Simulation summary

a-SiO2 terminated by OH at an areal density of 4.1 nm⁻², band of the antisymmetric Hf-Cl stretch of Cl bonded to Hf (one mode per cell) at the reacting site after the step O-H* + HfCl4 → O-HfCl3* + HCl, 1.5 nm² cell | rev-vdW-DF2 (remark: one small patch, and a learned potential made the glass; the product may have lower forms) | mean length of the bonds involved in the stretch: 2.396 angstrom